Calculated properties

We ran B3LYP-D4/C-PCM on the intermediate in the aqueous oxidation of the Ga-As bond of Ga(OH)2(H2O)-AsH2 (a cluster model of GaAs) by H2O2 (2 further explicit waters, etchant at 1 mol/L, multistep oxidation; at this point: with the bond whole and no new group other than water on the metal after the oxidant has split) and found that its Ga–As distance to the leaving group is 2.533 Å.
We ran B3LYP-D4/C-PCM on the intermediate in the aqueous cleavage of the Ga-As bond of Ga(OH)2(H2O)-AsH2 (a cluster model of GaAs) by water (helped by NH3) (3 further explicit waters, etchant at 1 mol/L, hydrolysis; at this point: with the bond whole and no new group other than water on the metal) (remark: a structure keeps a stray imaginary mode) and found that its Ga–As distance to the leaving group is 2.499 Å.
When the intermediate in the aqueous cleavage of the Ga-As bond of Ga(OH)2(H2O)-AsH2 (a cluster model of GaAs) by HCl (3 further explicit waters, etchant at 1 mol/L, its parts already together, direct path with no adduct; at this point: with the bond whole and no new group other than water on the metal) is calculated with B3LYP-D4/C-PCM, the Ga–As distance to the leaving group is 2.468 Å.
We ran B3LYP-D4/C-PCM on the second intermediate in the aqueous oxidation of the Ga-As bond of Ga(OH)2(H2O)-AsH2 (a cluster model of GaAs) by H2O2 (3 further explicit waters, etchant at 1 mol/L, multistep oxidation; at this point: with the bond whole and no new group other than water on the metal after the oxidant has split) and found that its Ga–As distance to the leaving group is 2.518 Å.
When the second transition state in the aqueous oxidation of the Ga-As bond of GaCl2(H2O)-AsH2 (a cluster model of GaAs) by H2O2 (3 further explicit waters, etchant at 1 mol/L, multistep oxidation; at this point: Ga-As breaks) is calculated with B3LYP-D4/C-PCM, the Ga–As distance to the leaving group is 3.168 Å and the absolute value of the imaginary frequency is 45 cm⁻¹.
When TS1 (GaCl2(H2O)-AsH2 + HBr, Ga–As cleavage, GaAs cluster model, aq.) (3 further explicit waters, etchant at 1 mol/L, its parts already together, a path on which the metal first binds the new group; at this point: H transfer) is calculated with B3LYP-D4/C-PCM, the Ga–As distance to the leaving group is 2.428 Å and the absolute value of the imaginary frequency is 1009 cm⁻¹.
We ran B3LYP-D4/C-PCM on the first transition state in the aqueous oxidation of the Ga-As bond of GaCl2(H2O)-AsH2 (a cluster model of GaAs) by H2O2 (3 further explicit waters, etchant at 1 mol/L, multistep oxidation; at this point: As-O forms, O-O breaks and 3 H transfers) and found that its Ga–As distance to the leaving group is 2.431 Å and its absolute value of the imaginary frequency is 538 cm⁻¹.
We ran B3LYP-D4/C-PCM on the second TS in the aqueous Ga-As bond-breaking reaction between HBr and the Ga(OH)2(H2O)-AsH2 cluster model of GaAs (3 further explicit waters, etchant at 1 mol/L, its parts already together, a path on which the metal first binds the new group; at this point: H transfer) and found that its Ga–As distance to the leaving group is 2.441 Å and its absolute value of the imaginary frequency is 999 cm⁻¹.
We ran B3LYP-D4/C-PCM on transition state 3 in the aqueous-phase Ga–As scission of the GaAs model cluster Ga(OH)2(H2O)-AsH2 by HF (3 further explicit waters, etchant at 1 mol/L, a path on which the metal first binds the new group; at this point: Ga-As breaks) and found that its Ga–As distance to the leaving group is 3.048 Å and its absolute value of the imaginary frequency is 37 cm⁻¹.
We ran B3LYP-D4/C-PCM on the first transition state in the aqueous cleavage of the Ga-As bond of Ga(OH)2(H2O)-AsH2 (a cluster model of GaAs) by acetic acid (3 further explicit waters, etchant at 1 mol/L, a path on which the metal first binds the new group; at this point: 3 H transfers) and found that its Ga–As distance to the leaving group is 2.446 Å and its absolute value of the imaginary frequency is 1068 cm⁻¹.
When the initial intermediate in aqueous-phase Ga–As bond breaking by HBr in the Ga(OH)2(H2O)–AsH2 cluster model of GaAs (3 further explicit waters, etchant at 1 mol/L, its parts already together, a path on which the metal first binds the new group; at this point: with the bond whole and a new group other than water on the metal) is calculated with B3LYP-D4/C-PCM, the Ga–As distance to the leaving group is 2.428 Å, the d(Ga–Br) of the new bond is 2.409 Å and the ∠(new bond, bond to LG) is 117 deg.
We ran B3LYP-D4/C-PCM on TS2 for Ga–As bond cleavage in Ga(OH)2(H2O)-AsH2 (GaAs cluster model) by aqueous OH⁻ (2 further explicit waters, etchant at 1 mol/L, hydrolysis; at this point: H transfer) and found that its Ga–As distance to the leaving group is 3.939 Å and its absolute value of the imaginary frequency is 1192 cm⁻¹.
We ran B3LYP-D4/C-PCM on the second TS in the aqueous Ga-As bond-breaking reaction between H3PO4 and the Ga(OH)2(H2O)-AsH2 cluster model of GaAs (6 further explicit waters, etchant at 1 mol/L, a path on which the metal first binds the new group; at this point: H transfer) and found that its Ga–As distance to the leaving group is 2.430 Å and its absolute value of the imaginary frequency is 997 cm⁻¹.
We ran B3LYP-D4/C-PCM on the initial intermediate in aqueous-phase Ga–As bond breaking by H3PO4 in the Ga(OH)2(H2O)–AsH2 cluster model of GaAs (4 further explicit waters, etchant at 1 mol/L, a path on which the metal first binds the new group; at this point: with the bond whole and a new group other than water on the metal) and found that its Ga–As distance to the leaving group is 2.418 Å.
When the second transition state in the aqueous cleavage of the Ga-As bond of Ga(OH)2(H2O)-AsH2 (a cluster model of GaAs) by acid hydrolysis with H3O⁺ (6 further explicit waters, etchant at 1 mol/L, hydrolysis; at this point: Ga-As breaks) is calculated with B3LYP-D4/C-PCM, the Ga–As distance to the leaving group is 3.125 Å and the absolute value of the imaginary frequency is 48 cm⁻¹.
When the second transition state in the aqueous oxidation of the Ga-As bond of Ga(OH)2(H2O)-AsH2 (a cluster model of GaAs) by H2O2 (3 further explicit waters, etchant at 1 mol/L, multistep oxidation; at this point: 2 H transfers) is calculated with B3LYP-D4/C-PCM, the Ga–As distance to the leaving group is 2.491 Å and the absolute value of the imaginary frequency is 999 cm⁻¹.